When a single silicon vacancy near the boundary between SiO2 and (110) Si0.75Ge0.25 epitaxially strained to Si (in the Si0.75Ge0.25, 2.9 Å away from interface 1, site bonded to 2 germanium and 2 silicon atoms) is calculated with HISS (remark: one site in one model; includes a wider rearrangement of the stack; its rebonding leaves an atom further out short of a bond; not converged with the cell's size; the same calculation in HSE06 missed its lab check), the Fermi level position above the Si0.75Ge0.25 VBM where the stable charge state changes between +1 and 0 is 0.02 eV and the Fermi level position above the Si0.75Ge0.25 VBM where the stable charge state changes between 0 and -2 is 1.03 eV. We ran HSE06 on a Si vacancy near the interface of pseudomorphic Si on Si0.75Ge0.25(001) (depth 2.0 Å in Si (interface 1), site coordinated by 4 Si) (remark: one site in one model; a nearby site is lower; a lower state of another sort isn't counted; this method missed its lab check) and found that its Fermi level position above the Si0.75Ge0.25 VBM where the stable charge state changes between 0 and -1 is 0.51 eV, its conduction band minimum of Si0.75Ge0.25 minus the (0/-1) charge transition level is 0.50 eV, its (0/-1) charge transition level above the Si VBM is 0.68 eV, its separation of the Si conduction-band bottom from the 0/-1 charge-state transition level, E_CBM − ε is 0.30 eV, its Fermi level position above the Si0.75Ge0.25 VBM where the stable charge state changes between -1 and -2 is 0.77 eV and its conduction band minimum of Si0.75Ge0.25 minus the (-1/-2) charge transition level is 0.24 eV.